Computed values

1. Lu4S4TeSe (No. 12): HSE average distance from the Lu site to its 6 nearest neighbors 2.756 angstrom
2. LuWN3 (No. 11): r²SCAN average distance from the Lu site to its 6 nearest neighbors 2.324 angstrom